Simulation summary

Calculations on cordierite (Mg₂Al₄Si₅O₁₈) with r²SCAN yield a Si–O nearest-neighbor distance of 1.58 Å, an Al–O nearest-neighbor distance of 1.71 Å and a Mg–O nearest-neighbor distance of 2.10 Å. Calculations on WO₃ (Cmcm, no. 63) with r²SCAN yield a W–O nearest-neighbor distance of 1.77 Å. With r²SCAN, we obtain for BaCr₂S₄ (Pmmn, no. 59) a Cr–S nearest-neighbor distance of 2.39 Å and a Ba–S nearest-neighbor distance of 3.02 Å. Calculations on hexagonal diamond Si with r²SCAN yield a shortest Si–Si distance of 2.35 Å. With r²SCAN+rVV10, we obtain for Bi₂ZnO₄ (C2/m, no. 12) a Zn–O nearest-neighbor distance of 1.99 Å and a Bi–O nearest-neighbor distance of 2.14 Å. Calculations on SrCu₂F₈ (I422, no. 97) with r²SCAN yield a Cu–F nearest-neighbor distance of 1.75 Å and a Sr–F nearest-neighbor distance of 2.50 Å. Calculations on SiAsSe (Pnna, no. 52) with r²SCAN+rVV10 yield a Si–Se nearest-neighbor distance of 2.28 Å and a Si–As nearest-neighbor distance of 2.38 Å. Calculations on SbTeSe₃ (P2₁/m, no. 11) with r²SCAN+rVV10 yield a Te–Se nearest-neighbor distance of 2.42 Å and a Sb–Se nearest-neighbor distance of 2.69 Å. With r²SCAN, we obtain for Gd₂CCl (R-3m, no. 166) a Gd–C nearest-neighbor distance of 2.50 Å and a Gd–Cl nearest-neighbor distance of 3.02 Å. Calculations on ZnTiF₆ (R-3, no. 148) with r²SCAN yield a Ti–F nearest-neighbor distance of 1.87 Å and a Zn–F nearest-neighbor distance of 2.01 Å. With r²SCAN, we obtain for Ba₃Al₁₀GeO₂₀ (C2/m, no. 12) an Al–O nearest-neighbor distance of 1.74 Å, a Ge–O nearest-neighbor distance of 1.86 Å and a Ba–O nearest-neighbor distance of 2.59 Å. With r²SCAN, we obtain for CaMoO₄ (I4₁/amd, no. 141) a Mo–O nearest-neighbor distance of 1.77 Å and a Ca–O nearest-neighbor distance of 2.36 Å. Calculations on Na3OCl (Pm-3m) with r²SCAN yield a Na–O nearest-neighbor distance of 2.23 Å and a Na–Cl nearest-neighbor distance of 3.16 Å. Calculations on YSc₂N₃ (Immm, no. 71) with r²SCAN yield a Sc–N nearest-neighbor distance of 2.24 Å and an Y–N nearest-neighbor distance of 2.33 Å. With r²SCAN, we obtain for Rb₂NaAl₃F₁₂ (P2₁/m, no. 11) an Al–F nearest-neighbor distance of 1.74 Å, a Na–F nearest-neighbor distance of 2.23 Å and a Rb–F nearest-neighbor distance of 2.73 Å. With r²SCAN, we obtain for ZnGa₂SeS₃ (P1, no. 1) a Ga–S nearest-neighbor distance of 2.28 Å, a Zn–S nearest-neighbor distance of 2.34 Å and a Ga–Se nearest-neighbor distance of 2.40 Å. Calculations on LaNbO₃(TeO₃) (P-1, no. 2) with r²SCAN yield a Nb–O nearest-neighbor distance of 1.77 Å, a Te–O nearest-neighbor distance of 1.87 Å and a La–O nearest-neighbor distance of 2.42 Å. With r²SCAN+rVV10, we obtain for rock-salt LaSb (Fm-3m, no. 225) a La–Sb nearest-neighbor distance of 3.27 Å. Calculations on Ba2Cu2GaF12 (P-1) with r²SCAN yield a Cu–F nearest-neighbor distance of 1.85 Å, a Ga–F nearest-neighbor distance of 1.85 Å and a Ba–F nearest-neighbor distance of 2.69 Å. With r²SCAN, we obtain for SrZnHf₂N₄ (Cmcm, no. 63) a Zn–N nearest-neighbor distance of 1.97 Å, a Hf–N nearest-neighbor distance of 2.10 Å and a Sr–N nearest-neighbor distance of 2.52 Å. Calculations on Ca2Ir2O7 (Fd-3m) with r²SCAN yield an Ir–O nearest-neighbor distance of 1.95 Å and a Ca–O nearest-neighbor distance of 2.21 Å. Calculations on filled skutterudite CeOs₄P₁₂ with r²SCAN yield a shortest P–P distance of 2.32 Å, an Os–P nearest-neighbor distance of 2.36 Å and a Ce–P nearest-neighbor distance of 3.10 Å. Calculations on BaGe4O9 (P321) with r²SCAN yield a Ge–O nearest-neighbor distance of 1.74 Å and a Ba–O nearest-neighbor distance of 2.73 Å. Calculations on ZrPtGe (F-43m) with r²SCAN yield a Pt–Ge nearest-neighbor distance of 2.67 Å and a Zr–Pt nearest-neighbor distance of 2.67 Å. With r²SCAN+rVV10, we obtain for Nb3TeI7 (P3m1) a Nb–Te nearest-neighbor distance of 2.71 Å and a Nb–I nearest-neighbor distance of 2.75 Å. With r²SCAN+rVV10, we obtain for CsGdS₂ (R-3m, no. 166) a Gd–S nearest-neighbor distance of 2.79 Å and a Cs–S nearest-neighbor distance of 3.47 Å. With r²SCAN, we obtain for In₃SnO₆ (R-3, no. 148) a Sn–O nearest-neighbor distance of 2.09 Å and an In–O nearest-neighbor distance of 2.17 Å. Calculations on RbUO₃Cl (P2₁/m, no. 11) with r²SCAN yield a U–O nearest-neighbor distance of 1.81 Å, a Rb–O nearest-neighbor distance of 2.85 Å and an O–Cl nearest-neighbor distance of 2.96 Å. With r²SCAN, we obtain for Bi₄Cu₃V₂O₁₄ (P-1, no. 2) a V–O nearest-neighbor distance of 1.69 Å, a Cu–O nearest-neighbor distance of 1.91 Å and a Bi–O nearest-neighbor distance of 2.24 Å. With r²SCAN+U, we obtain for MnFeF₅·2H₂O (Imma, no. 74) an O–H nearest-neighbor distance of 0.97 Å, a H–F nearest-neighbor distance of 1.84 Å, a Fe–F nearest-neighbor distance of 1.93 Å and a Mn–F nearest-neighbor distance of 2.11 Å. Calculations on Nb₂Pt (P4₂/mnm, no. 136) with r²SCAN yield a shortest Nb–Nb distance of 2.54 Å and a shortest Pt–Pt distance of 2.72 Å. Calculations on TiPd4Al5 (P4/mmm) with r²SCAN yield a Pd–Al nearest-neighbor distance of 2.63 Å and a Ti–Al nearest-neighbor distance of 2.82 Å.